gaseous AlH(OH2)⁻ (doublet, in loosely held pieces, anion of: aquahydridoaluminium) was studied in ωB97X-D3(BJ), where its stockholder (Hirshfeld) charge on Al equals -0.58 e and its Hirshfeld ρs(Al) equals 0.87.

Within r²SCAN, a Ga atom (bonded to 5 O at 1.89 to 2.03 Å) in a-InGaZnO (In:Ga:Zn = 1:3:2) (defect-free, melt-quenched sample 5) (remark: such values missed their lab check; a learned potential made the glass) is found to have a ⁷¹Ga quadrupole coupling constant (C_Q) of 19.6 MHz and an EFG asymmetry parameter η of 0.33.

an O vacancy holding two H in amorphous InGaZnO4 of low density (5.53 g/cm³) was studied in HSE06 (relaxed in HSE06) (remark: a learned potential made the glass; not checked against measurements; the RPA puts such levels lower in energy), where its standard deviation of the ε(+2/0) transition level across defect sites equals 0.17 eV and its site-to-site variation (standard deviation) of the +2/0 level, after any energetically favorable hop at each charge equals 0.18 eV.

Within r2SCAN on r2SCAN+rVV10 geometries, one Ne atom in amorphous Al2O3 (at one cell's bottleneck, in a ring of 5 Al and 5 O atoms, centred 1.82 Å from the nearest atom of the undisturbed glass, closest contact Ne to Al 2.01 Å) (remark: not checked against measurements; a learned potential made the glass) is found to have an energy barrier for permeation from the gas phase to the highest saddle point on the most favourable path through the glass of 2.70 eV and an activation energy for diffusion, from the most stable site to the top of the easiest path through the glass of 2.49 eV.

An O atom (neighbours In at 2.17 Å (which has 4 O), In at 2.20 Å (6 O), In at 2.21 Å (5 O), In at 2.42 Å (5 O); 2.63 Å from the defect) at an O vacancy (charge 0; the missing O was bonded to 3 In; nearest metals In at 1.8 Å, In at 2.2 Å, In at 2.3 Å, In at 2.8 Å and Ga at 3.8 Å) in a-In-Ga-O (cation ratio In:Ga = 3:1) was studied in HSE06 ΔSCF on r2SCAN geometries (remark: not checked against measurements; a learned potential made the glass), where its O 1s XPS binding energy shift vs. the mean over O atoms in the defect-free film equals -0.05 eV.

MnO₂F → MnO₂ + F (gas phase) was studied in CCSD(T)//ωB97X-D3(BJ) (remark: not checked against measurements; some of this molecule's thresholds have a large triples correction; a ground state's spin is unsure; spin-contaminated), where its bond dissociation energy at 0 K equals 4.60 eV.

Within RPBE//rev-vdW-DF2, the reaction SiH2CH3* → SiHCH3* + H* on Co/Si-terminated CoSi2(110) (remark: not checked against measurements) is found to have a ΔE of reaction with adsorbates at infinite separation of 0.02 eV.

Within DD-RSH-CAM, interstitial Zn in InAl7N8 (Cm) (an ordered alloy) (remark: a lower state may be missing; this method missed its lab check) is found to have an ε(2+/0) − Ev of 4.41 eV and an Ec − ε(2+/0) of 0.81 eV.

Ta(CH₃)₂Cl(ads) → Ta(CH₃)Cl(ads) + CH₃(ads) on TaSi₂(101̄2) with Si termination was studied in harmonic transition-state theory on rev-vdW-DF2 (remark: this method missed its lab check on barriers; the surface itself rearranges), where its log10 k_fwd (s⁻¹) at 200 °C equals 7.2, its log10 k_fwd (s⁻¹) at 300 °C equals 8.2 and its log10 k_fwd (s⁻¹) at 400 °C equals 8.9.

the aqueous cleavage of the Si-N bond of Si(NH2)3-NHBH2 (a cluster model of SiBN) by HF2⁻ (3 further explicit waters, etchant at 1 mol/L, associative path) was studied in LC-ωPBE-D3(BJ)/SMD//B3LYP-D4 (remark: this method missed its lab check; the change with temperature is unreliable; probably overstates the barrier, as another protonated group would leave first; a lower path may exist; ωB97M-V's Si-N barriers are far below those from measured etch rates), where its log10 k (Eyring, per bond, k in s⁻¹, 80 °C, 1 M etchant) equals -1.1.

An O atom (bonded to 4 In at 2.15 to 2.33 Å) in amorphous In-Zn oxide (In:Zn = 5:1) (defect-free, quenched sample 1) was studied in r2SCAN with semicore states (remark: such values missed their lab check; a learned potential made the glass), where its oxygen-17 quadrupolar coupling C_Q equals -2.53 MHz.

Within PBE0-D3(BJ)//ωB97X-D3(BJ), electron-attachment-induced OH loss from gas-phase ZrO(OH)₂ giving ZrO(OH)⁻ (remark: not checked against measurements) is found to have a thermodynamic threshold energy at 0 K of 4.00 eV.